Calculated properties

## Hf2VW3 (space group P4/mmm)
HSE06 results
computed band gap: 0.0 eV

## Sn3Se3S2Te (space group Cm)
r2SCAN+rVV10 results
computed band gap: 0.7 eV

## Ba4Sr3MgGe4 (space group Pm), lattice fixed to that of Ba4Sr3MgSi4
GW (G₀W₀@r2SCAN) results
computed band gap: 0.4 eV

## ordered Cs0.5Rb0.5KPtTe2 (space group C2), +1% (010) biaxial strain
PBEsol results
computed band gap: 0.9 eV

## 2H-YCuO2 (space group P63/mmc), -4.5% biaxial strain in the (0001) plane, other dimensions held
HSE06 results
computed band gap: 4.0 eV
observed: unstrained YCuO2 (phase not stated): optical gap 3.5 eV

## TaW2Mo8 (space group C2/m)
HLE17 results
computed band gap: 0.0 eV

## MnNi7 (space group Im-3m)
r²SCAN results
computed band gap: 0.0 eV

## MoSeTe (space group Pm), -0.5% biaxial strain in the (001) plane
optB88-vdW results
computed band gap: 0.0 eV

## Zr2SnS6 (space group P-3m1), -3.6% biaxial strain parallel to (0001), zero out-of-plane strain
HSE06+D3 results
computed band gap: 1.3 eV

## Ag3BiSe4 (space group I-42m), +2.4% biaxial strain parallel to (001), zero out-of-plane strain
MVS results
computed band gap: 0.0 eV

## WMo2S2Se4 (space group Cm), -3.6% biaxial strain in the (001) plane
PBE0 results
computed band gap: 2.2 eV

## FeNi6 (space group R-3m)
PBEsol results
computed band gap: 0.0 eV

## BaLuAuS2Te (space group Cmcm)
PBEsol results
computed band gap: 0.5 eV

## ordered ZrSnS2.5Se1.5 (space group P3m1), at a pressure of 2 GPa
HSE06+D3 results
computed band gap: 1.2 eV

## ordered Mg1.5Zn0.5PbS2Se (space group P1), -1.5% (001) biaxial strain
HSE06 results
computed band gap: 2.5 eV

## C4H9NO2Se (space group P-1), at 1.5 GPa
rVV10 results
remark: doubtful: the cell isn't fully relaxed
computed band gap: 3.4 eV

## BI3 (space group P63/m)
HSE06+D3 results
computed band gap: 3.7 eV

## Au2CdSiSe4 (space group Pmn21)
GW (G₀W₀@HSE06) results
computed band gap: 2.1 eV

## VF3 (space group Pm-3m), udud magnetic order
HSE06 results
remark: doubtful: the cells may be in different spin or electronic states, so their differences needn't come from the stated change
computed band gap: 2.8 eV

## CsCl-type RhIn, +3% (001) biaxial strain
PBEsol results
computed band gap: 0.0 eV

## Sr4AuZn3 (space group Pmm2), -1% (001) biaxial strain
HSE06 results
computed band gap: 0.0 eV

## Ti5Ru6Al (space group Immm)
PBEsol results
computed band gap: 0.0 eV

## Mg6SnO8 (space group Fm-3m), +0.75% (001) biaxial strain
HSE06 results
computed band gap: 5.5 eV

## KRuO3 (space group Pm-3m)
LAK results
computed band gap: 0.0 eV

## Pt3S5Se (space group R3), lattice fixed to that of Mo3S5Se
HSE06 results
computed band gap: 1.5 eV

## L12 FePd3 (space group Pm-3m)
LDA results
computed band gap: 0.0 eV
observed: band gap 0 eV (a metal, no gap)

## Ni3Co4Pt3 (space group P3m1)
HSE06 results
computed band gap: 0.0 eV

## ordered RbI1.5Br0.5 (space group C2/m)
DD-RSH-CAM results
computed band gap: 4.3 eV

## UNCl (space group P4/nmm), +3% uniaxial strain along [001], other dimensions held
r²SCAN results
remark: doubtful
computed band gap: 0.0 eV

## Pb4CdSe5 (space group R-3m)
HSE06 results
computed band gap: 0.9 eV

## Ni2InSn3 (space group Pn-3m)
HSE06 results
computed band gap: 0.0 eV

## Rb2K2ZnP2 (space group R-3m), +1.2% [1-100] uniaxial strain
RS-DDH results
computed band gap: 1.9 eV